compound, case, theory, remark, ⁸⁹Y isotropic hyperfine coupling constant [MHz], ⁸⁹Y dipolar hyperfine coupling constant T (A∥ = A_iso + 2T) [MHz]
bixbyite Y2O3, "Ni substituting for Y, charge 0, spin 1/2, on the Y site with 6 O at a mean 2.28 Å, about Ci symmetry, nucleus: Y with 6 O at 2.23 to 2.34 Å, 3.96 Å from the atom with the most spin, mean of 2 alike", HSE06, hardly checked against measurements for such a metal; the isotropic part lacks core polarization, 0.43, 0.29